{"compound": "cubic boron arsenide", "system": "vacancy–C complex (V_{B}–C_{As}), C3v-symmetric defect, net charge -1", "method": "r2SCAN", "remark": "the ground state's spin is unsure; another spin is lower in r2SCAN", "C–B separation averaged over 3 neighbours of the defect's carbon atom (64-site supercell, single-k-point sampling) [Å]": 1.633, "total magnetic moment (spin contribution) [μB]": 3}